Compound	Symmetry	Case	Theory	D(E) averaged from about 0.4 eV below to about 0.4 eV above E_F [states/eV per atom]	Strain energy per atom [meV atom⁻¹]	σ_uniaxial (tensile > 0) [GPa]
SnTiNb2S8	P-1, No. 2	+1.5% uniaxial strain along [001]	HSE06+D3(BJ)	0.336	1.535	1.755